* low-density amorphous InGaZnO4 (4.75 g/cm³), Zn atom (bonded to 4 O at 1.90 to 2.10 Å), no defects, quench #4: r2SCAN with semicore states (remark: such values missed their lab check; a learned potential made the glass) electric quadrupole interaction constant C_Q(⁶⁷Zn) 16.3 MHz